formula; symmetry; system; functional; remark; electron band mass [m_0]; experiment
trigonal Mg3H4O5; P-3m1; ε_[1-100] = +0.8%, uniaxial; PBEsol+D3; -; 0.41; -
monoclinic Ba4GaTaO8; C2/m; -; RPBE; doubtful; 1.40; -
rhombohedral bismuth scandium oxide; R3c; -; DFT-PBEsol; -; 0.73; -
monoclinic ordered MoSe1.25S0.75; Cm; ε_[010] = +0.5%, uniaxial; r2SCAN+D3(BJ); doubtful; 0.71; -
orthorhombic Bi3AlO6; Imm2; -; DFT-PBE; -; 0.78; -
rhombohedral ordered Mg1.5Zn0.5SiO4; R-3m; -; DFT-PBEsol; -; 0.33; -
trigonal ordered Hg0.25Zn0.75S; P3m1; under biaxial strain of -0.75% in the (0001) plane; mBJ; -; 0.28; -
AgCaLaTeO6; F-43m; -; DFT-r2SCAN; -; 0.40; -
monoclinic ordered Sc0.5In0.5N; P2/m; -; DFT-PBE; -; 0.45; -
TiGeSi2O8; P3m1; at 15 GPa; DFT (LDA); doubtful; 4.48; -
orthorhombic ordered Ba0.5Sr0.5Zr0.5Ti0.5O3; Pmm2; -; PBE+U; doubtful: the result may have an error that comes from the set-up or the analysis; 1.08; -
ZrHfO4; I-4m2; on the lattice of ZrTiO4; DFT (LDA); -; 0.52; -
CdZnMo2O8; P2; -; GLLB-SC; -; 1.92; -
hexagonal ordered ScGa0.5Al0.5O3; P-6m2; ε_[0001] = +0.8%, uniaxial; DFT-PBEsol; -; 0.54; -
tetragonal ordered Al0.25In0.5Ga0.25As; P-42m; ε_[001] = +1.6%, uniaxial; rSCAN; -; 0.05; -
KF; Fm-3m; at 2.5 GPa; DFT-PBEsol; -; 0.53; -
YScGa4N6; Cm; +1.6% biaxial strain in the (100) plane; DFT-PBEsol; -; 0.42; -
monoclinic YSc2BN4; Cm; under 6 GPa; DFT-PBEsol; -; 0.73; -
m-hafnium(IV) oxide; -; under biaxial strain of -1.5% in the (100) plane; DFT-PBE; -; 1.56; -
rhombohedral ScBiAl2O6; R32; -; DFT-r2SCAN; -; 0.49; -
trigonal ordered InSe0.75S0.25; P3m1; -; r2SCAN+D3(BJ); -; 0.14; -
rhombohedral CsHgAs3O6; R3; under biaxial strain of +2% in the (0001) plane; TPSS; doubtful; 1.13; -
monoclinic Ga4Al3P7; Cm; constrained to the Ga4Al3As7 lattice; DFT-PBEsol; -; 0.09; -
2H β-gallium monoselenide; -; +3.38% [1-100]/[0001] shear strain; PBE+D3(BJ); -; 0.11; unstrained GaSe (hexagonal, P63/mmc): electron mass 1.6 m_e (along c)